monoclinic Co3FeNi2P4 (cobalt iron nickel phosphide) (Pm, no. 6) / GGA-PBE (remark: doubtful: the cell and its end members may not have kept one structure) / mixing enthalpy with respect to Pmm2 Co3Ni3P4 and Pmm2 Co3Fe3P4 -24.77 meV atom⁻¹